First-principles data

With r²SCAN+rVV10, we obtain for the etch step (*Ge)2(*SiH)Ge• + F2(g) → (*Ge)2(*SiH)GeF + F(g) (the dangling bond taking F from F2) on Si0.5Ge0.5(100)-(2×1), with one H on each dimer atom (1.22 nm² cell) (remark: its k-points omit Γ, so the gap may be too wide; one random arrangement of the alloy) a calculated pre-reaction bandgap of the thin slab with surface states of 0.89 eV.